{"compound": "Ni3O6Pt", "space_group": "#146", "method": "GGA-PBEsol", "remark": "without LO-TO splitting", "top zone-centre optical mode [cm^-1]": 603}
{"compound": "NiAs-type MgTe", "method": "r²SCAN+D3(BJ)-ATM", "lowest Γ-point phonon frequency excluding acoustic modes (imaginary reported as negative) [cm^-1]": 95.44, "average electronic part of the relative permittivity": 7.597, "directionally averaged long-wavelength refractive index": 2.756, "Δn (ne − no)": 0.013}